Relaxed structures from a DFT study of a Si vacancy near the interface of pseudomorphic Si0.5Ge0.5 on Si(001)

They can include metastable forms and reference structures, such as a clean host or a free molecule. Learned potentials proposed many of the starting structures, and made any amorphous part.

A periodic cell (Ge60Si179, charge -1, net moment 1 μB), relaxed in r2SCAN:
239
Lattice="12.174 0 0 0 12.174 0 0 0 33.1968" pbc="T T T"
Ge 10.312 5.466 0.648
Ge 7.883 0.584 0.675
Si 11.57 1.808 0.67
Si 3.024 3.014 0.723
Si 6.646 4.245 0.651
Ge 1.809 6.664 0.707
Si 5.439 7.956 0.679
Ge 9.088 9.155 0.684
Ge 0.604 10.303 0.693
Si 4.242 11.564 0.721
Ge 6.053 6.096 2.036
Ge 0.009 0.014 2.107
Si 3.635 1.202 2.108
Ge 7.233 2.443 2.097
Ge 10.975 3.626 2.086
Si 2.397 4.813 2.104
Ge 9.763 7.312 2.115
Si 1.209 8.492 2.118
Si 4.875 9.756 2.091
Si 8.46 10.954 2.115
Si 1.847 0.611 3.512
Si 5.43 1.788 3.512
Ge 9.11 3.037 3.512
Si 0.607 4.256 3.511
Ge 4.213 5.473 3.493
Ge 7.879 6.722 3.513
Si 11.615 7.876 3.509
Ge 3.039 9.146 3.505
Si 6.666 10.358 3.505
Ge 10.3 11.552 3.499
Ge 1.211 2.429 4.938
Ge 4.853 3.619 4.938
Si 0.011 6.065 4.883
Si 3.637 7.304 4.897
Si 7.274 8.558 4.889
Ge 10.98 9.699 4.9
Si 2.456 11.003 4.903
Si 6.071 12.171 4.897
Ge 9.714 1.21 4.984
Ge 8.485 4.871 4.956
Si 7.842 0.618 6.325
Ge 10.383 5.478 6.343
Ge 1.834 6.662 6.308
Ge 5.464 7.905 6.287
Ge 9.111 9.089 6.317
Ge 0.634 10.419 6.33
Si 4.258 11.598 6.277
Si 11.566 1.817 6.371
Si 3.028 3.058 6.36
Si 6.678 4.222 6.35
Ge 3.655 1.22 7.743
Si 7.26 2.418 7.716
Si 10.987 3.63 7.723
Si 2.461 4.855 7.746
Ge 1.201 8.527 7.735
Ge 4.851 9.782 7.7
Ge 8.547 10.99 7.721
Si 0.005 0.042 7.782
Ge 6.081 6.057 7.752
Si 9.717 7.283 7.755
Si 5.484 1.87 9.147
Ge 9.127 3.022 9.08
Si 7.922 6.701 9.126
Si 10.379 11.554 9.14
Si 1.82 0.625 9.161
Ge 0.627 4.245 9.157
Si 4.246 5.45 9.151
Ge 11.526 7.909 9.18
Ge 3.035 9.159 9.179
Ge 6.7 10.375 9.151
Si 4.841 3.649 10.539
Ge 8.521 4.879 10.52
Si 2.41 11.007 10.54
Ge 6.114 0.071 10.579
Ge 9.743 1.191 10.553
Si 1.271 2.424 10.573
Si 0.041 6.085 10.563
Ge 3.669 7.273 10.583
Ge 7.322 8.508 10.569
Si 10.922 9.762 10.556
Ge 10.38 5.502 11.948
Ge 0.594 10.375 11.941
Si 7.943 0.63 12.014
Ge 11.612 1.815 11.973
Si 3.06 3.057 11.962
Ge 6.676 4.232 11.96
Si 1.83 6.648 11.969
Si 5.502 7.895 11.974
Si 9.135 9.197 11.967
Ge 4.224 11.612 11.959
Ge 1.234 8.496 13.345
Si 3.661 1.271 13.361
Si 7.347 2.437 13.386
Ge 10.975 3.667 13.412
Si 2.449 4.86 13.367
Ge 6.076 6.091 13.419
Ge 9.708 7.354 13.37
Ge 4.905 9.739 13.35
Si 8.577 10.999 13.37
Si 12.173 12.166 13.394
Ge 1.842 0.629 14.753
Ge 5.495 1.846 14.785
Si 9.12 3.078 14.786
Si 0.653 4.288 14.767
Si 4.231 5.466 14.799
Si 7.928 6.678 14.801
Ge 11.559 7.961 14.81
Ge 3.08 9.09 14.8
Ge 6.755 10.392 14.784
Si 10.376 11.582 14.777
Si 6.108 0.023 16.207
Ge 9.755 1.251 16.187
Ge 1.239 2.483 16.202
Si 4.883 3.688 16.188
Si 8.545 4.879 16.179
Ge 0.035 6.085 16.203
Si 3.677 7.264 16.206
Ge 7.344 8.508 16.209
Si 10.967 9.802 16.199
Ge 2.465 10.966 16.211
Si 6.718 4.283 17.543
Si 7.916 0.622 17.581
Si 11.586 1.878 17.614
Si 3.093 3.075 17.584
Si 10.353 5.477 17.58
Si 1.869 6.714 17.598
Si 5.48 7.905 17.579
Si 9.188 9.153 17.594
Si 0.604 10.37 17.583
Si 4.313 11.584 17.588
Si 0.014 0.029 18.939
Si 3.683 1.239 18.936
Si 7.325 2.465 18.93
Si 6.125 6.092 18.933
Si 9.796 7.316 18.949
Si 1.241 8.546 18.943
Si 4.893 9.743 18.939
Si 8.543 10.974 18.941
Si 10.999 3.71 18.996
Si 2.469 4.887 18.957
Si 1.843 0.634 20.289
Si 5.505 1.842 20.301
Si 9.15 3.076 20.309
Si 4.303 5.482 20.295
Si 7.954 6.712 20.29
Si 11.617 7.926 20.336
Si 3.069 9.142 20.304
Si 6.724 10.347 20.3
Si 10.369 11.59 20.305
Si 0.661 4.361 20.381
Si 9.742 1.236 21.659
Si 1.235 2.46 21.658
Si 4.903 3.664 21.665
Si 8.581 4.911 21.677
Si 3.7 7.3 21.651
Si 7.359 8.53 21.661
Si 10.992 9.762 21.671
Si 2.435 10.97 21.655
Si 6.09 12.172 21.654
Si 0.149 6.229 21.821
Si 7.912 0.608 23.01
Si 11.567 1.852 23.009
Si 3.062 3.056 23.013
Si 6.737 4.282 23.018
Si 10.419 5.547 23.045
Si 5.523 7.921 22.988
Si 9.175 9.136 23.028
Si 0.629 10.372 23.034
Si 4.258 11.543 23.01
Si 2.016 6.95 23.25
Si 12.131 0.003 24.361
Si 3.631 1.202 24.358
Si 7.307 2.435 24.366
Si 10.976 3.682 24.374
Si 2.475 4.905 24.356
Si 6.134 6.108 24.373
Si 9.903 7.382 24.431
Si 4.67 9.638 24.35
Si 8.457 10.935 24.366
Si 2.534 8.784 25.316
Si 1.794 0.576 25.714
Si 5.465 1.803 25.708
Si 9.136 3.048 25.72
Si 0.634 4.295 25.721
Si 4.298 5.446 25.729
Si 7.989 6.725 25.713
Si 11.837 8.066 25.71
Si 6.568 10.291 25.678
Si 10.297 11.544 25.728
Si 2.324 10.763 26.881
Si 3.531 7.296 26.957
Si 6.033 12.127 27.049
Si 9.71 1.208 27.076
Si 1.203 2.43 27.061
Si 4.872 3.617 27.081
Si 8.517 4.873 27.076
Si 12.159 6.137 27.058
Si 7.258 8.512 27.059
Si 10.907 9.715 27.091
Si 5.38 7.903 28.345
Si 4.152 11.469 28.311
Si 7.863 0.585 28.415
Si 11.548 1.821 28.426
Si 3.026 3.023 28.426
Si 6.686 4.245 28.432
Si 10.343 5.481 28.423
Si 1.806 6.667 28.432
Si 9.07 9.13 28.434
Si 0.574 10.347 28.409
Si 3.604 1.147 29.726
Si 6.02 6.086 29.742
Si 4.82 9.716 29.737
Si 7.274 2.408 29.789
Si 10.938 3.646 29.787
Si 2.42 4.85 29.793
Si 9.696 7.298 29.78
Si 1.19 8.518 29.769
Si 8.481 10.954 29.795
Si 12.17 12.169 29.783
Si 5.421 1.787 31.117
Si 9.108 3.021 31.14
Si 0.596 4.24 31.148
Si 7.849 6.691 31.119
Si 11.534 7.91 31.126
Si 3.018 9.119 31.134
Si 6.636 10.338 31.122
Si 10.332 11.563 31.13
Si 1.815 0.592 31.155
Si 4.236 5.464 31.156
Si 9.748 1.209 32.507
Si 1.218 2.422 32.522
Si 4.82 3.617 32.505
Si 8.449 4.848 32.474
Si 12.155 6.083 32.471
Si 3.644 7.308 32.505
Si 7.244 8.515 32.487
Si 10.933 9.738 32.483
Si 2.451 10.944 32.514
Si 6.023 12.15 32.495

A periodic cell (Ge60Si179, charge -4), relaxed in r2SCAN:
239
Lattice="12.174 0 0 0 12.174 0 0 0 33.1968" pbc="T T T"
Si 6.638 4.243 0.643
Ge 10.303 5.463 0.64
Ge 7.871 0.578 0.673
Si 11.563 1.805 0.663
Si 3.02 3.014 0.718
Ge 1.801 6.665 0.702
Si 5.433 7.957 0.672
Ge 9.079 9.154 0.674
Ge 0.6 10.301 0.684
Si 4.237 11.562 0.713
Ge 6.047 6.094 2.03
Ge 0.006 0.012 2.103
Si 3.631 1.201 2.103
Ge 7.224 2.441 2.092
Ge 10.971 3.624 2.081
Si 2.391 4.811 2.099
Ge 9.756 7.312 2.11
Si 1.204 8.492 2.117
Si 4.872 9.756 2.087
Si 8.455 10.95 2.112
Si 1.845 0.611 3.509
Si 5.425 1.786 3.51
Ge 9.105 3.035 3.507
Si 0.604 4.254 3.507
Ge 4.208 5.471 3.491
Ge 7.873 6.72 3.511
Si 11.61 7.875 3.506
Ge 3.037 9.146 3.504
Si 6.663 10.357 3.503
Ge 10.298 11.549 3.496
Ge 1.209 2.428 4.936
Ge 4.85 3.617 4.938
Si 0.008 6.062 4.876
Si 3.634 7.304 4.896
Si 7.272 8.558 4.887
Ge 10.98 9.697 4.899
Si 2.457 11.003 4.901
Si 6.071 12.17 4.894
Ge 9.714 1.208 4.982
Ge 8.482 4.869 4.956
Si 7.842 0.615 6.325
Ge 10.383 5.478 6.344
Ge 1.831 6.659 6.306
Ge 5.464 7.903 6.288
Ge 9.11 9.087 6.319
Ge 0.637 10.419 6.331
Si 4.262 11.599 6.276
Si 11.566 1.816 6.374
Si 3.025 3.057 6.362
Si 6.677 4.218 6.353
Ge 3.658 1.22 7.745
Si 7.262 2.415 7.716
Si 10.987 3.629 7.725
Si 2.461 4.853 7.749
Ge 1.202 8.525 7.739
Ge 4.855 9.782 7.703
Ge 8.552 10.991 7.724
Si 0.01 0.042 7.787
Ge 6.083 6.053 7.756
Si 9.717 7.281 7.76
Si 5.489 1.87 9.15
Ge 9.129 3.019 9.081
Si 7.925 6.698 9.13
Si 10.387 11.552 9.145
Si 1.825 0.626 9.167
Ge 0.629 4.242 9.16
Si 4.247 5.446 9.155
Ge 11.528 7.906 9.186
Ge 3.039 9.157 9.183
Ge 6.705 10.374 9.158
Si 4.847 3.647 10.544
Ge 8.524 4.875 10.527
Si 2.419 11.007 10.544
Ge 6.123 0.073 10.588
Ge 9.751 1.189 10.56
Si 1.278 2.424 10.578
Si 0.047 6.084 10.57
Ge 3.675 7.27 10.589
Ge 7.328 8.506 10.577
Si 10.929 9.761 10.561
Ge 0.604 10.372 11.946
Si 7.953 0.631 12.027
Ge 11.622 1.814 11.983
Si 3.069 3.056 11.971
Ge 6.682 4.229 11.973
Ge 10.386 5.499 11.957
Si 1.838 6.643 11.977
Si 5.508 7.895 11.983
Si 9.144 9.197 11.974
Ge 4.233 11.612 11.968
Si 3.675 1.271 13.373
Si 7.36 2.436 13.399
Ge 10.982 3.664 13.425
Si 2.458 4.858 13.378
Ge 6.083 6.091 13.429
Ge 9.718 7.354 13.378
Ge 1.246 8.494 13.354
Ge 4.918 9.739 13.361
Si 8.589 10.997 13.377
Si 0.011 12.162 13.402
Ge 1.856 0.625 14.763
Ge 5.513 1.841 14.801
Si 9.129 3.079 14.802
Si 0.664 4.286 14.778
Si 4.239 5.464 14.81
Si 7.939 6.68 14.81
Ge 11.57 7.96 14.822
Ge 3.093 9.088 14.812
Ge 6.77 10.391 14.796
Si 10.389 11.577 14.783
Si 6.131 0.018 16.231
Ge 9.767 1.244 16.196
Ge 1.25 2.479 16.213
Si 4.898 3.689 16.198
Si 8.558 4.885 16.192
Ge 0.047 6.083 16.215
Si 3.689 7.262 16.22
Ge 7.361 8.508 16.228
Si 10.981 9.802 16.213
Ge 2.48 10.962 16.227
Si 7.944 0.611 17.612
Si 11.594 1.867 17.623
Si 3.109 3.075 17.591
Si 6.733 4.287 17.555
Si 10.366 5.484 17.598
Si 1.882 6.717 17.613
Si 5.492 7.907 17.594
Si 9.207 9.154 17.615
Si 0.618 10.368 17.602
Si 4.331 11.58 17.605
Si 3.698 1.24 18.944
Si 7.343 2.467 18.935
Si 6.133 6.092 18.948
Si 0.029 0.026 18.957
Si 11.006 3.7 18.995
Si 2.48 4.884 18.965
Si 9.819 7.323 18.975
Si 1.258 8.546 18.965
Si 4.91 9.74 18.96
Si 8.591 10.966 18.986
Si 1.862 0.632 20.294
Si 5.524 1.849 20.303
Si 9.164 3.069 20.318
Si 4.307 5.491 20.311
Si 7.967 6.714 20.302
Si 3.082 9.155 20.331
Si 6.75 10.345 20.317
Si 0.666 4.343 20.376
Si 11.639 7.936 20.372
Si 10.431 11.554 20.372
Si 6.116 0.011 21.655
Si 9.765 1.231 21.669
Si 1.244 2.454 21.658
Si 4.906 3.665 21.672
Si 8.584 4.905 21.684
Si 3.699 7.303 21.675
Si 7.382 8.527 21.683
Si 2.444 10.993 21.674
Si 0.15 6.193 21.807
Si 11.123 9.755 21.791
Si 7.933 0.607 23.017
Si 11.583 1.848 23.019
Si 3.067 3.043 23.02
Si 6.736 4.287 23.026
Si 10.421 5.538 23.049
Si 5.524 7.945 23.006
Si 9.216 9.139 23.042
Si 4.292 11.549 22.999
Si 1.981 6.901 23.242
Si 0.826 10.271 23.233
Si 12.163 -0.001 24.347
Si 4.586 9.637 24.347
Si 3.634 1.191 24.358
Si 7.307 2.433 24.369
Si 10.979 3.674 24.378
Si 2.478 4.884 24.356
Si 6.123 6.115 24.377
Si 9.914 7.371 24.443
Si 8.456 10.928 24.378
Si 2.131 8.828 25.042
Si 6.529 10.28 25.645
Si 1.789 0.6 25.73
Si 5.462 1.807 25.71
Si 9.137 3.044 25.722
Si 0.632 4.295 25.729
Si 4.277 5.48 25.741
Si 7.987 6.723 25.714
Si 11.855 8.022 25.741
Si 10.317 11.541 25.715
Si 3.435 7.384 26.847
Si 2.288 10.756 26.84
Si 7.226 8.511 27.047
Si 6.019 12.114 27.035
Si 9.709 1.195 27.07
Si 1.199 2.443 27.067
Si 4.858 3.632 27.07
Si 8.505 4.866 27.076
Si 12.15 6.111 27.09
Si 10.917 9.712 27.087
Si 5.312 7.892 28.286
Si 4.118 11.459 28.28
Si 7.853 0.577 28.401
Si 11.542 1.818 28.425
Si 3.023 3.031 28.429
Si 6.67 4.245 28.427
Si 10.326 5.468 28.431
Si 1.824 6.671 28.416
Si 9.057 9.125 28.41
Si 0.573 10.362 28.408
Si 3.598 1.137 29.708
Si 5.997 6.1 29.717
Si 4.804 9.707 29.705
Si 7.262 2.402 29.777
Si 10.927 3.637 29.791
Si 2.413 4.859 29.792
Si 9.682 7.299 29.772
Si 1.184 8.517 29.753
Si 8.474 10.947 29.781
Si 12.154 12.168 29.789
Si 1.809 0.594 31.147
Si 5.411 1.78 31.106
Si 9.093 3.015 31.137
Si 0.59 4.24 31.145
Si 7.831 6.691 31.103
Si 11.527 7.912 31.113
Si 3.011 9.118 31.121
Si 6.62 10.331 31.098
Si 10.317 11.565 31.129
Si 4.233 5.465 31.15
Si 9.734 1.206 32.507
Si 1.212 2.421 32.517
Si 4.814 3.614 32.495
Si 8.436 4.849 32.462
Si 12.145 6.085 32.463
Si 3.637 7.308 32.498
Si 7.233 8.515 32.474
Si 10.926 9.735 32.473
Si 2.447 10.942 32.503
Si 6.016 12.141 32.482

A periodic cell (Ge60Si179, charge -4), relaxed in r2SCAN:
239
Lattice="12.174 0 0 0 12.174 0 0 0 33.1968" pbc="T T T"
Si 6.679 4.231 0.647
Ge 7.925 0.566 0.673
Si 11.604 1.786 0.657
Si 3.055 2.988 0.707
Ge 10.357 5.444 0.656
Ge 1.841 6.644 0.705
Si 5.473 7.939 0.671
Ge 9.128 9.138 0.687
Ge 0.64 10.284 0.685
Si 4.285 11.543 0.703
Ge 6.079 6.079 2.034
Si 3.664 1.179 2.096
Ge 7.26 2.425 2.092
Ge 11.007 3.599 2.086
Si 2.422 4.785 2.096
Ge 9.792 7.293 2.12
Si 1.234 8.473 2.118
Si 4.901 9.738 2.084
Si 8.49 10.936 2.117
Ge 0.038 12.169 2.102
Si 1.874 0.6 3.506
Si 5.452 1.774 3.505
Ge 9.132 3.028 3.511
Si 0.633 4.241 3.51
Ge 4.232 5.457 3.489
Ge 7.899 6.713 3.516
Si 11.639 7.865 3.513
Ge 3.062 9.136 3.503
Si 6.688 10.348 3.501
Ge 10.326 11.543 3.499
Ge 1.225 2.413 4.936
Ge 4.866 3.603 4.936
Si 0.026 6.049 4.878
Si 3.649 7.291 4.893
Si 7.288 8.55 4.889
Ge 10.997 9.689 4.902
Si 2.472 10.991 4.901
Si 6.085 12.159 4.893
Ge 9.728 1.199 4.986
Ge 8.498 4.86 4.959
Si 7.851 0.612 6.325
Ge 10.393 5.478 6.347
Ge 1.843 6.656 6.307
Ge 5.473 7.9 6.287
Ge 9.121 9.087 6.322
Ge 0.647 10.419 6.333
Si 4.271 11.596 6.275
Si 11.575 1.815 6.376
Si 3.035 3.052 6.361
Si 6.686 4.215 6.353
Ge 3.655 1.215 7.745
Si 7.26 2.411 7.717
Si 10.986 3.627 7.727
Si 2.46 4.848 7.747
Ge 1.2 8.522 7.739
Ge 4.852 9.778 7.703
Ge 8.549 10.989 7.727
Si 0.006 0.04 7.789
Ge 6.082 6.05 7.756
Si 9.716 7.281 7.763
Si 5.479 1.874 9.149
Ge 9.122 3.025 9.082
Si 7.917 6.704 9.131
Si 10.379 11.559 9.148
Si 1.814 0.635 9.168
Ge 0.621 4.25 9.161
Si 4.24 5.451 9.153
Ge 11.521 7.915 9.189
Ge 3.03 9.164 9.184
Ge 6.697 10.378 9.159
Si 4.827 3.65 10.542
Ge 8.507 4.881 10.527
Si 2.396 11.014 10.545
Ge 6.101 0.076 10.587
Ge 9.73 1.194 10.562
Si 1.255 2.431 10.58
Si 0.028 6.089 10.572
Ge 3.655 7.273 10.586
Ge 7.31 8.51 10.579
Si 10.911 9.768 10.565
Si 7.925 0.642 12.027
Ge 11.592 1.833 11.988
Si 3.042 3.072 11.968
Ge 6.657 4.24 11.967
Ge 10.363 5.513 11.959
Si 1.815 6.658 11.977
Si 5.481 7.904 11.981
Si 9.121 9.209 11.977
Ge 0.579 10.39 11.953
Ge 4.204 11.628 11.967
Si 12.151 0.009 13.409
Si 3.635 1.288 13.371
Si 7.319 2.447 13.397
Ge 10.94 3.68 13.435
Si 2.422 4.87 13.378
Ge 6.046 6.098 13.426
Ge 9.685 7.363 13.383
Ge 1.212 8.506 13.354
Ge 4.875 9.749 13.352
Si 8.555 11.01 13.379
Ge 1.817 0.657 14.772
Ge 5.463 1.874 14.799
Si 9.076 3.098 14.808
Si 0.625 4.308 14.781
Si 4.199 5.483 14.812
Si 7.897 6.689 14.807
Ge 11.534 7.98 14.825
Ge 3.053 9.108 14.814
Ge 6.721 10.408 14.783
Si 10.349 11.603 14.789
Si 6.07 0.04 16.206
Ge 9.722 1.272 16.205
Ge 1.212 2.514 16.229
Si 4.841 3.713 16.212
Si 8.483 4.896 16.206
Ge 0 6.101 16.22
Si 3.637 7.278 16.22
Ge 7.3 8.52 16.206
Si 10.936 9.824 16.212
Ge 2.43 10.985 16.225
Si 7.868 0.643 17.584
Si 11.554 1.908 17.637
Si 3.058 3.124 17.628
Si 6.648 4.326 17.595
Si 10.305 5.488 17.582
Si 1.831 6.738 17.62
Si 5.441 7.923 17.588
Si 9.139 9.173 17.583
Si 0.571 10.393 17.605
Si 4.28 11.612 17.595
Si 3.65 1.268 18.947
Si 7.275 2.48 18.937
Si 9.729 7.328 18.923
Si 4.856 9.764 18.932
Si 8.504 10.993 18.935
Si 12.164 0.059 18.958
Si 10.965 3.742 19.02
Si 2.418 4.936 19.019
Si 6.01 6.133 19.007
Si 1.198 8.565 18.966
Si 1.822 0.684 20.313
Si 5.455 1.889 20.324
Si 9.11 3.068 20.302
Si 7.901 6.72 20.286
Si 11.537 7.914 20.308
Si 3.048 9.178 20.31
Si 6.687 10.366 20.295
Si 10.331 11.594 20.294
Si 0.6 4.431 20.44
Si 4.165 5.619 20.444
Si 10.974 9.765 21.63
Si 2.402 11 21.641
Si 6.068 0.028 21.651
Si 9.732 1.235 21.654
Si 1.208 2.514 21.678
Si 4.816 3.72 21.69
Si 8.501 4.887 21.652
Si 7.313 8.538 21.654
Si 0.074 6.311 21.884
Si 3.454 7.451 21.874
Si 7.912 0.6 23.006
Si 11.591 1.755 23.012
Si 6.679 4.281 23.015
Si 10.347 5.463 22.989
Si 5.471 7.949 22.985
Si 9.163 9.105 22.996
Si 0.709 10.059 22.982
Si 4.237 11.599 23.004
Si 2.979 3.211 23.073
Si 1.523 7.61 23.682
Si 3.624 1.285 24.343
Si 8.542 10.929 24.348
Si 0.061 12.002 24.284
Si 7.304 2.433 24.356
Si 10.981 3.616 24.352
Si 2.334 5.154 24.374
Si 6.057 6.105 24.365
Si 9.749 7.261 24.374
Si 4.872 9.749 24.365
Si 11.765 7.765 25.484
Si 2.973 8.9 25.474
Si 1.834 0.527 25.676
Si 5.479 1.803 25.706
Si 9.152 3.005 25.704
Si 0.64 4.22 25.717
Si 4.242 5.441 25.723
Si 7.909 6.668 25.708
Si 6.715 10.324 25.703
Si 10.404 11.492 25.678
Si 11.059 9.593 26.927
Si 2.443 10.783 26.911
Si 9.77 1.153 27.041
Si 1.227 2.363 27.04
Si 12.165 6.043 27.049
Si 3.681 7.288 27.046
Si 4.883 3.619 27.067
Si 8.531 4.832 27.065
Si 7.32 8.491 27.066
Si 6.096 12.139 27.053
Si 0.64 10.28 28.347
Si 4.239 11.469 28.34
Si 7.934 0.563 28.404
Si 11.584 1.776 28.413
Si 3.05 2.989 28.406
Si 6.71 4.213 28.428
Si 10.361 5.436 28.425
Si 1.842 6.656 28.392
Si 5.494 7.873 28.421
Si 9.206 9.072 28.352
Si 3.654 1.136 29.732
Si 8.565 10.898 29.738
Si 0.034 12.106 29.739
Si 7.323 2.379 29.781
Si 10.971 3.603 29.777
Si 2.449 4.831 29.762
Si 6.098 6.044 29.781
Si 9.746 7.265 29.771
Si 1.237 8.484 29.755
Si 4.885 9.699 29.76
Si 1.848 0.554 31.128
Si 5.473 1.767 31.117
Si 9.147 2.995 31.142
Si 0.633 4.216 31.131
Si 4.269 5.436 31.143
Si 7.917 6.664 31.14
Si 11.581 7.883 31.117
Si 3.062 9.095 31.128
Si 6.718 10.311 31.106
Si 10.381 11.527 31.11
Si 9.788 1.174 32.492
Si 1.25 2.39 32.499
Si 4.857 3.594 32.499
Si 8.501 4.82 32.486
Si 0.019 6.055 32.464
Si 3.679 7.28 32.498
Si 7.29 8.492 32.49
Si 10.971 9.708 32.473
Si 2.487 10.919 32.503
Si 6.08 12.121 32.482
